DFT results

According to DFT-r2SCAN, an O atom (bonded to 1 In, 1 Ga and 1 Zn; 3.35 Å from the defect) at an O vacancy (charge 0; the missing O was bonded to 2 In and 2 Zn; nearest metals In at 1.4 Å, Zn at 1.8 Å, In at 2.4 Å, Zn at 2.8 Å and In at 3.8 Å) in non-crystalline InGaZnO4 (remark: such values missed their lab check; a learned potential made the glass) has a ¹⁷O quadrupole coupling constant (C_Q) of 4.40 MHz and an EFG tensor asymmetry of 0.79.